Calculated properties

Formula	Space group	System	Theory	Remark	Result
monoclinic HfO2	P21/c	Ti(Hf)-Zr(Hf) complex, charge -1, spin 1/2, about C1 symmetry, nucleus: Hf with 7 O at 2.07 to 2.26 Å, 3.41 Å from the atom with the most spin	PBEsol on HSE06 geometries	hardly checked against measurements for such a metal; the isotropic part lacks core polarization	isotropic component of the ¹⁷⁷Hf hyperfine tensor 8.48 MHz; ¹⁷⁷Hf anisotropic hyperfine parameter b (A∥ = a + 2b) -0.20 MHz
hydroxyl-covered hexagonal La2O3(0001) bearing 10.0 OH groups per square nanometer	-	N atom (in C4H13HfN2O; bonded to 2 C and Hf; accepting an H bond from O; one of 2 alike) of the adsorbed product of the step O-Hf(NMe2)3* + H2O → O-Hf(NMe2)2(OH)* + HNMe2 (earlier: Hf(NMe2)4 binds at O-H and loses NMe2 as HNMe2), areal coverage of 0.83 per square nanometer	r2SCAN ΔSCF on r2SCAN+rVV10 geometries	not checked against measurements; one of several forms of this termination; the surface is metastable, as it has a lower form; the product may have lower forms; a little less sure, as it converged slowly	N 1s ΔBE (ref.: N bound to 2 C and 1 Hf in gaseous Hf[N(CH3)2]4) -2.04 eV; final-state contribution to the N 1s binding energy shift relative to N bonded to 2 C and Hf in gas-phase Hf(NMe2)4 -0.83 eV
diamond cubic Si	Fd-3m	Al on Si's site next to Zn on Si's site, net spin 1 μB at charge 0 and 0 μB at charge -1	HSE	such energies were too low in their lab check	E_em^vert (e⁻ capture, initial q = 0) 0.87 eV; vertical photoionisation energy for electron release from charge state -1 0.98 eV; E_em for hole capture at q = -1 (vertical, if radiative) 0.16 eV; E_opt (vertical), hole photoionization to the valence band from charge 0 0.27 eV
clean Ru(0001) surface	-	surface Ru atom (bonded to 9 Ru, and to Hf of the adsorbate; 0.1 Å above the adsorbate-free surface's top heavy atom) beside intact adsorbed Hf(MeCp)2Me(OMe), areal coverage of 0.63 per square nanometer	r2SCAN+rVV10	partly dissociated, with a bond stretched by over 18%; at best metastable, as a reacted form is lower	Ru-Ru bond length (min) 2.61 Å; d_max(Ru–Ru) 2.74 Å; Ru–Hf(ads) bond length 3.51 Å
isolated GeO2(100) slab of 6 cation planes built from the α-PbO2-like Pbcn phase	-	indexed in a 4.3 × 5.3 × 4.8 Å basis, double-sided H2O adsorption, 3 per side per 25 Å² cell	r2SCAN+rVV10	not checked against measurements; some molecules are loosely bound and turn easily; sensitive to the arrangement of H	magnitude of the vacuum-level offset between the two faces 0.09 eV; change in ionization potential relative to the bare film (from the bulk VBM, averaged over both surfaces) -1.95 eV
hydroxylated rutile SnO2(110), with 4.7 terminal OH and 4.7 bridging OH per nm²	-	ordered monolayer of the aminosilane C22H49NSi (O-H* + R-SiMe2(NMe2) → O-SiMe2R* + HNMe2, R = octadecyl)	BEEF-vdW on rev-vdW-DF2 geometries	not checked against measurements; sensitive to the slab's thickness; a small difference, which magnifies errors	incremental reaction energy per added molecule (2.33 → 3.11 nm⁻², negative if exothermic) 0.1 eV
Al2O3 (amorphous, bare surface)	-	surface Al atom (bonded to 4 O; 2.4 Å below the adsorbate-free surface's top heavy atom) beside reacted ZrCl4 (split into Cl3Zr (on Al and O) and Cl (on Al)), areal coverage of 0.90 per square nanometer	PBEsol ΔSCF on r2SCAN+rVV10 geometries	its lab check passed, but had no case like this; one small patch, and a learned potential made the glass; other products may be lower	XPS chemical shift of Al 2p3/2 from the substrate component 0.41 eV
gaseous In(OH)2	-	name: dihydroxoindium	binary-encounter-Bethe (BEB) theory on Hartree-Fock orbitals with an ωB97M-V threshold	this method missed its lab check	total electron-impact ionization cross section at the peak 7.48 Å²
amorphous In-Ga-Zn-O (In:Ga:Zn = 2:1:2)	-	metal with a share of the trapped electrons at an O vacancy holding one H (charge -1; with two electrons trapped on metals)	r2SCAN ΔSCF	not checked against measurements; a learned potential made the glass; without the cell's charged background, about 0.2 eV higher per unit of positive charge; most sites may ionize in a larger cell; some sites aren't minima in HSE06; some sites include a lasting rearrangement of the glass; most sites are probably less stable than at charge +1	mean In 3d core-level binding-energy shift over the 6 sites bonded to 3 O (relative to the In mean in the defect-free film) -0.34 eV; mean In 3d core-level binding-energy shift over the 13 sites bonded to 4 O (relative to the In mean in the defect-free film) -0.27 eV; In 3d core-level binding energy shift relative to the In average in the defect-free film, averaged over the 3 sites bonded to 4 O and 1 H -0.12 eV; mean In 3d core-level binding-energy shift over the 5 sites bonded to 5 O (relative to the In mean in the defect-free film) -0.45 eV
amorphous Ga-Zn-O with Ga:Zn = 2:1	-	Ga atom (neighbours O at 1.77, 1.80 and 1.83 Å; nearest metal Ga at 3.09 Å; 1.73 Å from the defect) at an O vacancy (charge +1; the missing O was bonded to 2 Ga and 1 Zn; nearest metals Ga at 1.7 Å, Ga at 1.7 Å, Zn at 2.1 Å, Zn at 3.6 Å and Zn at 3.8 Å)	LAK on r2SCAN geometries	a learned potential made the glass; this form is never the stable one in HSE06	site-projected s spin magnetisation (PAW sphere) 0.016 electrons; p component of the local spin magnetization in the PAW sphere 0.040 electrons; on-site d spin population (PAW sphere) 0.013 electrons
bare, unpassivated (111) Cu2O	-	surface Cu atom (bonded to O; 1.1 Å below the adsorbate-free surface's top heavy atom; one of 2 alike) beside reacted NF3 (split into NO (with O from the slab, with no bond to the surface) and 3 × F (on Cu)), areal coverage of 0.81 per square nanometer	HSE06 ΔSCF on r2SCAN+rVV10 geometries	its lab check passed, but had no case like this; another termination may be more stable; the surface is metastable, as it has a lower form; includes a rearrangement of the slab; other products may be lower; less sure, as electrons probably drifted into a level that the hole pulls down; less sure for a transition metal in a compound	XPS chemical shift of Cu 2p3/2 from the substrate component -0.02 eV
reaction Ru(PF3)2* → Ru(PF3)* + PF3* on Ru/Si-terminated CsCl-type RuSi(110) precovered with 6.2 P per nm²	-	supercell area of 0.97 nm²	rev-vdW-DF2	this method puts whole depositions too far uphill; the surface itself rearranges; the layer rearranges into a higher form than its reference, and a lower one may exist	ΔE_rxn (species adsorbed separately) 0.19 eV
interstitial W atom in amorphous hydrogenated silicon carbonitride, a-SiCN:H, containing 39 at.% H	-	defect charge +3, energetically preferred site of each cell, arithmetic mean over cells	r²SCAN	this method missed its lab check; the glass is a bond-switching model	nearest-neighbor distance of W 1.75 Å
amorphous Ga-Zn-O with Ga:Zn = 1:1	-	O atom (bonded to 2 Ga and 1 Zn; 3.60 Å from the defect) at an O vacancy with one H 3.9 Å away (charge -1; as H on metal; the missing O was bonded to 3 Ga; the metals nearest to the vacant site are Ga at 1.3 Å, Ga at 1.5 Å, Zn at 1.8 Å, Zn at 3.2 Å and Zn at 3.3 Å)	LAK on r2SCAN geometries	such values missed their lab check; a learned potential made the glass; metals trap two of the electrons	¹⁷O quadrupolar coupling constant C_Q 5.10 MHz
amorphous In-Ga-O with In:Ga = 1:2	-	O atom (bonded to 2 In and 1 Ga at 1.85 to 2.24 Å), no defects, quench #4	r²SCAN	such values missed their lab check; a learned potential made the glass; the sign means little, as η is near 1	¹⁷O quadrupolar coupling constant C_Q 3.55 MHz; electric-field-gradient (EFG) asymmetry η 0.96
InGaZnO4 (R3m) with Sb on 11.1% of the Zn sites (1.4×10²¹ cm⁻³)	-	crystal with Ga and Zn in separate layers, periodic array of neutral dopants, at the undoped r2SCAN lattice, site symmetry m, no spin-orbit coupling	HSE06 on r2SCAN geometries	this method missed its lab check; another form is close in energy, and other methods may prefer it	Fermi level position above the VBM 4.443 eV; absorption-edge blueshift 1.460 eV; electron effective mass from the plasma frequency 0.488 m_0; unscreened plasma frequency 1.96 eV
amorphous InGaZnO4 surface model (OH coverage = 6.9 nm⁻²)	-	band of the O-H stretch of weakly hydrogen-bonded OH bonded to Ga (one mode per cell) at the reacting site before the step O-H* + SiMe3(NMe2) → O-SiMe3* + HNMe2, 1.2 nm² surface cell	r2SCAN+rVV10	not checked against measurements; one small patch, and a learned potential made the glass	integrated IR absorption intensity per cell, polarised along the surface normal 1.0 km/mol
SiH3SiH2SiH2 adsorbed on Si-terminated NiSi2(111) precovered with 5.2 CH2CHCH2 per nm²	-	1.15 nm² cell	optB88-vdW//rev-vdW-DF2	the same calculation in rev-vdW-DF2 missed its lab check on clean surfaces; the surface itself rearranges; the layer has a lower arrangement that the search missed; the search may have missed a lower arrangement of the layer	formation energy with SiH4(g) and H2(g) as reference states 0.12 eV
Al2O3-on-GaN heterostructure with (0001) substrate orientation	-	Ga atom (bonded to 1 O at 1.91 Å and 3 N at 1.93 to 1.94 Å; bonded to the added O; 1.7 Å into the GaN from the interface at the N face (000-1) of GaN) at an N dangling bond (backed by three Ga) with O in place of the N (charge 0; 1.2 Å into the GaN from the interface at the N face (000-1) of GaN) in a stack	HSE06 ΔSCF	atoms' shifts narrowly missed their lab check; one small model of the interface; the glass has partly ordered	Ga 2p BE shift (reference: mean line position inside defect-free GaN) 0.41 eV
bare wz-ZnO(10-10) surface	-	reaction Sn(NMe2)4 → Sn(NMe2)3* + NMe2* (dissociative adsorption), 1.34 nm² supercell	rev-vdW-DF2//r2SCAN+rVV10	not checked against measurements	E_ads before reaction (negative = bound) -3.04 eV; reaction energy for the lowest-energy site found, from separated reactants to product -3.42 eV
aqueous ligand substitution ([Au(C2H3O2)(H2O)] + C2H3O2⁻ = [Au(C2H3O2)2]⁻ + H2O)	-	ligand, in any protonation state: acetate	r2SCAN-D4/SMD//B3LYP-D4 with 12 explicit outer waters	the same calculation in ωB97M-V/SMD missed its lab check; the method's mean absolute error on like measurements is 2.9 log units	log K for binding at 25 °C 0.9
the aqueous cleavage of the Si-C bond of Si(OH)3-CF3 (a cluster model of a low-k film, as made or after a plasma) by water	-	3 further explicit waters, in pure water, an alternative to the lowest path found, associative path	ωB97M-V/SMD//B3LYP-D4	this method missed its lab check	ΔG‡(25 °C, largest rise from reactants or any earlier minimum) 93.1 kJ/mol
ordered Mg0.75Cd0.25Te	P-43m	Ar(i) defect, ordered structure, atoms exchanged with the bulk elements	HSE	a lower state may be missing; not checked against measurements	energy of defect formation with the Fermi level at the gap centre 2.00 eV; ground-state defect charge for E_F − E_V = E_g/2 0.00 e; energy of formation for net charge 0 with the electron chemical potential at the VBM 2.00 eV
amorphous In-Ga-Zn oxide (In:Ga:Zn = 1:4:1)	-	In atom (bonded to 5 O and 1 H; to 6 O without the defect; 1.87 Å from the defect) at interstitial H (charge -1; as H on metal; nearest metals Ga at 1.8 Å, In at 1.9 Å, Ga at 2.2 Å, Ga at 3.2 Å and Ga at 3.3 Å)	HSE06 on r2SCAN geometries	such values missed their lab check, which had only other elements; a learned potential made the glass; usually not the lowest form at this charge; includes a lasting rearrangement of the glass	C_Q(¹¹⁵In) -168 MHz